BaSrPdBi (F-43m), (331) surface by r2SCAN+rVV10 (remark: perhaps lowered by a distortion) => E_surf 0.5 J/m^2